DFT results

- europium rhodium germanide (Eu2Rh2Ge) (Immm, #71): PBE energy of formation -0.67 eV/atom
- KNiRuF6 (P1): r2SCAN energy of formation -2.27 eV/atom
- RbPdCrF6 (Pnma): r2SCAN+U energy of formation -2.56 eV/atom
- FePS (P2_1/c, #14): r2SCAN energy of formation -0.50 eV/atom
- silver manganese fluoride (AgMnF3) (Cmcm, #63): r2SCAN+U energy of formation -2.23 eV/atom
- palladium(II) fluoride (P2_1/c, #14): r2SCAN energy of formation -1.40 eV/atom; vs measured: PdF2 (phase not stated): formation enthalpy -468.6 kJ/mol (298.15 K)
- thallium tantalum chloride (TlTaCl6) (C2/c, #15): PBE energy of formation -1.36 eV/atom
- ZrTe2Cl5 (P-1, #2): r2SCAN+rVV10 energy of formation -1.47 eV/atom
- Rb2NiP2 (I4/m): r2SCAN energy of formation -0.45 eV/atom
- ZrTi2Sn (P42/mmc): r2SCAN energy of formation -0.33 eV/atom
- Sr2Sc2(B2O5)(BO3)2 (P-1): r2SCAN energy of formation -3.17 eV/atom
- LaZr2Zn9 (R-3m): r2SCAN energy of formation -0.36 eV/atom